DFT results

monoclinic Sr2MnBiO6 in C2/m, monoclinic by DFT (PBEsol) → electronic density of states near the Fermi level (within about 0.4 eV) 0.210 states/eV per atom, spin polarisation near the Fermi level 17.39 %, maximum local spin moment 2.753 μ_B
trigonal Cu4Al (10-10) in P-3m1, trigonal, 9.1 Å thick film by DFT-LDA (remark: doubtful: it includes the strain energy of another functional's geometry) → surface energy γ 1.35 J/m2
orthorhombic BaMgY2O5 (100) in Immm, orthorhombic, 3.8 Å thick film by HSE12 → theoretical minimum direct energy gap 4.077 eV
copper germanate (CuGeO3), chromium-on-copper substitution (Cr(Cu)) in a sheet, site fraction 1/6 by optPBE-vdW (remark: doubtful: differences from other cells or methods may come from unequal k-meshes, smearings or other settings) → maximum local spin moment 2.740 μ_B
Ti2N2O in P1 by r2SCAN meta-GGA → cell length a 3.015 Å, b lattice parameter 6.808 Å, c lattice constant 7.600 Å
hexagonal CoNi3 (11-20) in P-6m2, hexagonal, 7.4 Å thick film by HSEsol → theoretical band gap 0.00 eV
trigonal Ir2Co3Ag (11-20) in P3m1, trigonal, 4.0 Å thick film by DFT (PBEsol) → E_vac − E_F 4.65 eV
HfGaAl2 in I4/mmm, neutral Ga-on-Al antisite, 36-atom cell, from the pure elements by HSE06 hybrid DFT (remark: doubtful: it includes the strain energy of another functional's geometry) → formation energy 0.01 eV
hexagonal BaCeN2 (11-20) in P6_3/mmc, hexagonal, 9.1 Å thick film by SG4 (remark: doubtful: it includes the strain energy of another functional's geometry) → surface energy γ 0.84 J/m2
Ti2AlC MAX phase in P63/mmc by PBEsol+DMFT → largest long-lived d-shell local moment in the paramagnetic state 0.057 μ_B, largest instantaneous d-shell magnetic moment 1.558 μ_B, QP mass enhancement 1.133
Ti2Ni3Si4 in P21/c, Zr substituting for Ti, 1 in 8 by r2SCAN meta-GGA → energy of substitution -0.33 eV
cubic BaF2 in Fm-3m, Ca substituting for Ba, 1 in 8 by HISS → theoretical largest eigenvalue gap in the neighborhood of the Fermi level 9.262 eV, theoretical energy separation between the highest filled and lowest empty states 9.262 eV [expt.: undoped BaF2 (cubic fluorite, Fm-3m): band gap = 11.0 eV]